monoclinic BaZrAl4Si2Ge2 (space group #10) by DFT (PBE) → energy relative to the composition-weighted average of BaZrAl4Ge4 and BaZrAl4Si4 in their P2/m forms 9.051 meV/atom
monoclinic BaZrAl4Si3Ge (space group #6) by vdW-DF-C09 → energy relative to the composition-weighted average of BaZrAl4Ge4 and BaZrAl4Si4 in their P2/m forms 2.795 meV/atom